Simulation summary

According to DD-RSH-CAM, Ta on the Al site in ordered In0.25Al0.75P (space group P-43m, No. 215) (ordered phase of the alloy) has a nearest-neighbour Ta–P distance, charge state +2 of 2.40 angstrom, a displacement of Ta from the lattice site in charge state +2 of 0.01 angstrom, a nearest-neighbour Ta–P distance, charge state +1 of 2.42 angstrom, a displacement of Ta from the lattice site in charge state +1 of 0.01 angstrom, a nearest-neighbour Ta–P distance, charge state 0 of 2.45 angstrom and a displacement of Ta from the lattice site in charge state 0 of 0.01 angstrom.